Simulation summary

hydrogen-terminated 4H-SiC (0001) with bilayer-height steps, reaction SiHCl(g) + H* → SiH2Cl* (insertion in a surface bond) at a surface C atom at a step's edge, 2.62 nm² cell / r2SCAN+rVV10 / Si–C distance for the bond formed in the reaction, in the product 1.90 Å / Si–H distance for the bond formed in the reaction, in the product 1.46 Å